Calculated properties

normal spinel magnesium aluminum oxide, substitutional bismuth impurity at the aluminum site / G₀W₀@r2SCAN + r2SCAN relaxation energies (remark: spin-orbit coupling matters here, and is left out; a charge may not be stable; the host's gap may be too narrow; not converged with the cell's size; not checked against measurements) / acceptor level (0/-1) above Ev: 7.14 eV / double acceptor level (-1/-2) above Ev: 7.01 eV
wurtzite GaN (P63mc), Ca on Ga's site next to P on N's site, net spin 1 μB at charge +2 and 0 μB at charge +1, in a metastable form at charge +2 / HSE (remark: it has rearranged away from the named sites; one charge is never the lowest (negative U)) / double donor level (+2/+1) above Ev: 0.06 eV / double donor level (+2/+1) below Ec: 3.16 eV
zinc-blende GaAs (F-43m), Au on Ga's site, net spin 2 μB at charge 0 and 1 μB at charge -1 / r²SCAN (remark: the spin is unsure; this method missed its lab check) / acceptor level (0/-1) above Ev: 0.32 eV / acceptor level (0/-1) below Ec: 0.64 eV; vs experiment: GaAs (F-43m): defect level above the valence band 0.4 eV (for Au, acceptor, Hall effect), defect level above the valence band 0.397 eV (for Au, acceptor, substitutional, DLTS)
periclase (magnesium oxide), Ga_Mg-Ti_Mg complex, in its lowest form at each charge / HSE (remark: the pair may not be bound; not checked against measurements) / double donor level (+2/+1) above Ev: 4.55 eV / dε(+2/+1)/dP, referenced to the VBM: 1 meV/GPa / pressure coefficient of EC − ε(+2/+1): 63 meV/GPa